Simulation summary

Crystal; System; Method; Remark; Adsorption energy E_ads (negative = bound) [eV]
MoO2(acac)2 adsorbed on Mo(321) precovered with 5.4 CO per nm²; 1.67 nm² cell, acac: acetylacetonate; r²SCAN+rVV10//rev-vdW-DF2; the same calculation in rev-vdW-DF2 missed its lab check on clean surfaces; -5.46
Rh(C2H4)2(acac) adsorbed on Rh(211) precovered with 7.9 O per nm²; 1.78 nm² cell, acac: acetylacetonate; r²SCAN+rVV10//rev-vdW-DF2; "the same calculation in rev-vdW-DF2 missed its lab check on clean surfaces; the surface itself rearranges; the slab's lower magnetic state isn't used"; -2.04